r2SCAN gives O on N's site with added H near the interface of Al2SiO5 on GaN(0001) (4.1 Å from the Al2SiO5/Ga-face GaN(0001) interface (interface 1), on the GaN side) (remark: one site in one model; its depth differs with its charge; this method missed its lab check) a N-H bond length, charge state +2 of 1.012 Å, a harmonic N–H stretching wavenumber in charge state +2 of 3529 cm^-1, an anharmonic N–H stretching frequency, charge state +2 of 3379 cm^-1, a harmonic N-D stretch wavenumber at charge state +2 of 2579 cm^-1 and an anharmonic N-D LVM wavenumber, q = +2 of 2498 cm^-1.
r2SCAN predicts that a Si dangling bond (backed by two C and one N) with added NH2 near the interface of nitrided SiO2 on 4H-SiC(11-20) (site 0.7 Å into 4H-SiC from slab interface 1) (remark: one site in one model; its depth differs with its charge; this method missed its lab check) has a N-H bond length, charge state 0 of 1.006 Å, a harmonic N–H stretching wavenumber in charge state 0 of 3629 cm^-1, an anharmonic N–H stretching frequency, charge state 0 of 3487 cm^-1, a harmonic N-D stretch wavenumber at charge state 0 of 2651 cm^-1 and an anharmonic N-D LVM wavenumber, q = 0 of 2575 cm^-1.
r2SCAN predicts that a V_O–NH complex near the a-Al2O3/β-Ga2O3(-201) interface (within non-crystalline Al2O3, 1.1 Å from interface no. 1) (remark: one site in one model; this method missed its lab check) has a N-H bond length, charge state 0 of 1.027 Å, a harmonic N–H stretching wavenumber in charge state 0 of 3305 cm^-1, an anharmonic N–H stretching frequency, charge state 0 of 3127 cm^-1, a harmonic N-D stretch wavenumber at charge state 0 of 2415 cm^-1 and an anharmonic N-D LVM wavenumber, q = 0 of 2320 cm^-1.
r2SCAN gives a Si dangling bond (backed by three O) with added NH2 near the interface of SiO2 on Si0.75Ge0.25(110) strained to Si (4.3 Å into the amorphous SiO2 from interface 2) (remark: one site in one model; this method missed its lab check) a N-H bond length, charge state 0 of 1.005 Å, a harmonic N–H stretching wavenumber in charge state 0 of 3651 cm^-1, an anharmonic N–H stretching frequency, charge state 0 of 3514 cm^-1, a harmonic N-D stretch wavenumber at charge state 0 of 2668 cm^-1 and an anharmonic N-D LVM wavenumber, q = 0 of 2594 cm^-1.